{"formula": "ferroelectric Pca2_1 ZrO₂(001) film sandwiched between Mo(110) electrodes under short-circuit conditions", "case": "8 cation planes thick, bcc Mo strained to fit the film, abrupt single-domain model, polarization counted from cubic fluorite, with 1/2 F added for each outermost cation at its top interface, polarized away from the top interface, planes counted from the interface that the polarization points away from", "xc": "r²SCAN+rVV10", "remark": "not checked against measurements", "avg. cation Bader charge, cation plane no. 1 [e]": 2.59, "avg. cation Bader charge, cation plane no. 2 [e]": 2.68, "avg. cation Bader charge, cation plane no. 3 [e]": 2.68, "avg. cation Bader charge, cation plane no. 4 [e]": 2.68, "avg. cation Bader charge, cation plane no. 5 [e]": 2.68, "avg. cation Bader charge, cation plane no. 6 [e]": 2.68}
{"formula": "wurtzite Al₀.₆₇Sc₀.₃₃N(0001) capacitor with short-circuited Mo(110) electrodes", "case": "8 cation planes thick, ordered alloy with zigzag chains of the rarer cation, bcc Mo strained to fit the film, single domain, with In in place of all the outermost cations at its top interface, polarized away from the top interface, planes counted from the interface that the polarization points away from", "xc": "r²SCAN+rVV10", "remark": "not checked against measurements; an interface reacted", "avg. cation Bader charge, cation plane no. 1 [e]": 0.59, "avg. cation Bader charge, cation plane no. 2 [e]": 2.22, "avg. cation Bader charge, cation plane no. 3 [e]": 2.23, "avg. cation Bader charge, cation plane no. 4 [e]": 2.23, "avg. cation Bader charge, cation plane no. 5 [e]": 2.23, "avg. cation Bader charge, cation plane no. 6 [e]": 2.23}
{"formula": "a shorted capacitor of polar (Pca21) ZrO2 (001) between Ti-ended TiN(111) electrodes", "case": "8 cation planes thick, rock-salt TiN strained to fit the film, abrupt single-domain model, polarization counted from cubic fluorite, with 1/2 O removed for each outermost cation at its top interface, polarized away from the top interface, planes counted from the interface that the polarization points away from", "xc": "r²SCAN+rVV10", "remark": "not checked against measurements", "avg. cation Bader charge, cation plane no. 1 [e]": 1.96, "avg. cation Bader charge, cation plane no. 2 [e]": 2.67, "avg. cation Bader charge, cation plane no. 3 [e]": 2.68, "avg. cation Bader charge, cation plane no. 4 [e]": 2.68, "avg. cation Bader charge, cation plane no. 5 [e]": 2.68, "avg. cation Bader charge, cation plane no. 6 [e]": 2.68}
{"formula": "a shorted capacitor of tetragonal (P4mm) PbZr0.5Ti0.5O3 (001) between Au(001) electrodes", "case": "17 cation planes thick, ending in PbO, ordered alloy, fcc Au strained to fit the film, abrupt single-domain model, planes counted from the interface that the polarization points away from", "xc": "r²SCAN+rVV10", "remark": "not checked against measurements", "avg. cation Bader charge, cation plane no. 1 [e]": 1.40, "avg. cation Bader charge, cation plane no. 2 [e]": 2.47, "avg. cation Bader charge, cation plane no. 3 [e]": 1.40, "avg. cation Bader charge, cation plane no. 4 [e]": 2.47, "avg. cation Bader charge, cation plane no. 5 [e]": 1.40, "avg. cation Bader charge, cation plane no. 6 [e]": 2.47}
{"formula": "wurtzite AlN(0001) capacitor with short-circuited Pt(111) electrodes", "case": "8 cation planes thick, fcc Pt strained to fit the film, abrupt single-domain model, with 2/3 N added for each outermost cation at its top interface, polarized toward the top interface, planes counted from the interface that the polarization points away from", "xc": "r²SCAN+rVV10", "remark": "not checked against measurements; an electrode reconstructed", "avg. cation Bader charge, cation plane no. 1 [e]": 2.40, "avg. cation Bader charge, cation plane no. 2 [e]": 2.40, "avg. cation Bader charge, cation plane no. 3 [e]": 2.40, "avg. cation Bader charge, cation plane no. 4 [e]": 2.40, "avg. cation Bader charge, cation plane no. 5 [e]": 2.40, "avg. cation Bader charge, cation plane no. 6 [e]": 2.40}
{"formula": "a shorted capacitor of tetragonal (P4mm) PbZr0.5Ti0.5O3 (001) between Ag(001) electrodes", "case": "16 cation planes thick, ending in (Zr,Ti)O2 below and PbO above, ordered alloy, fcc Ag strained to fit the film, single domain, polarized away from the top interface, planes counted from the interface that the polarization points away from", "xc": "r²SCAN+rVV10", "remark": "not checked against measurements; an interface reacted", "avg. cation Bader charge, cation plane no. 1 [e]": 1.30, "avg. cation Bader charge, cation plane no. 2 [e]": 2.44, "avg. cation Bader charge, cation plane no. 3 [e]": 1.40, "avg. cation Bader charge, cation plane no. 4 [e]": 2.46, "avg. cation Bader charge, cation plane no. 5 [e]": 1.40, "avg. cation Bader charge, cation plane no. 6 [e]": 2.46}
{"formula": "shorted thin-film capacitor of wurtzite-structured AlN(0001) with Ti-terminated TiN(111) as top and bottom electrodes", "case": "8 cation planes thick, rock-salt TiN strained to fit the film, abrupt single-domain model, with 2/3 N added for each outermost cation at its top interface, polarized away from the top interface, planes counted from the interface that the polarization points away from", "xc": "r²SCAN+rVV10", "remark": "not checked against measurements; an electrode reconstructed", "avg. cation Bader charge, cation plane no. 1 [e]": 2.39, "avg. cation Bader charge, cation plane no. 2 [e]": 2.40, "avg. cation Bader charge, cation plane no. 3 [e]": 2.40, "avg. cation Bader charge, cation plane no. 4 [e]": 2.40, "avg. cation Bader charge, cation plane no. 5 [e]": 2.40, "avg. cation Bader charge, cation plane no. 6 [e]": 2.40}
{"formula": "shorted SrRuO₃(001)/PbTiO₃(001)/SrRuO₃(001) MFM stack (tetragonal P4mm ferroelectric, SrO electrode termination)", "case": "17-cation-plane film, TiO₂ termination, cubic perovskite SrRuO₃ electrodes coherently strained to the film, sharp single-domain model, top terminal cation plane fully Nb-substituted, polarization down, planes numbered from the top (the interface P points away from)", "xc": "r²SCAN+rVV10", "remark": "not checked against measurements", "avg. cation Bader charge, cation plane no. 1 [e]": 2.85, "avg. cation Bader charge, cation plane no. 2 [e]": 1.43, "avg. cation Bader charge, cation plane no. 3 [e]": 2.29, "avg. cation Bader charge, cation plane no. 4 [e]": 1.43, "avg. cation Bader charge, cation plane no. 5 [e]": 2.29, "avg. cation Bader charge, cation plane no. 6 [e]": 1.43}
{"formula": "wurtzite Al₀.₆₇Sc₀.₃₃N (0001) film sandwiched between short-circuited IrO₂-terminated SrIrO₃(001) electrodes", "case": "8 cation planes thick, ordered alloy with zigzag chains of the rarer cation, cubic perovskite SrIrO3 strained to fit the film, single domain, polarity named as it started, planes counted from the interface that the polarization points away from", "xc": "r²SCAN+rVV10", "remark": "not checked against measurements; the electrode is strained by up to 5.1%; the film didn't stay uniform, so its phase and any polarization are only the starting ones; an electrode reconstructed; an interface reacted", "avg. cation Bader charge, cation plane no. 1 [e]": 2.25, "avg. cation Bader charge, cation plane no. 2 [e]": 2.22, "avg. cation Bader charge, cation plane no. 3 [e]": 2.23, "avg. cation Bader charge, cation plane no. 4 [e]": 2.23, "avg. cation Bader charge, cation plane no. 5 [e]": 2.23, "avg. cation Bader charge, cation plane no. 6 [e]": 2.23}
{"formula": "(0001)-oriented wurtzite AlN between short-circuited (110)-oriented TaC electrodes", "case": "single-domain slab with 8 cation planes, rock-salt-structured TaC strained to match it, abrupt contacts, planes indexed in the direction of the polarization", "xc": "r²SCAN+rVV10", "remark": "not checked against measurements; an electrode reconstructed", "avg. cation Bader charge, cation plane no. 1 [e]": 2.39, "avg. cation Bader charge, cation plane no. 2 [e]": 2.40, "avg. cation Bader charge, cation plane no. 3 [e]": 2.40, "avg. cation Bader charge, cation plane no. 4 [e]": 2.40, "avg. cation Bader charge, cation plane no. 5 [e]": 2.40, "avg. cation Bader charge, cation plane no. 6 [e]": 2.40}